Calculated properties

Q: What does DD-PBE0 on HSE06 geometries give for B on Ga's site next to Mn on Ga's site in wurtzite GaN [P63mc] (charge +1, spin 3/2, about C1 symmetry, nucleus: Mn with 4 N at 1.87 to 1.94 Å, part of the defect and with the most spin) (remark: not checked against measurements)?
A: The ⁵⁵Mn NQCC (eQV_zz/h) is -75.2 MHz.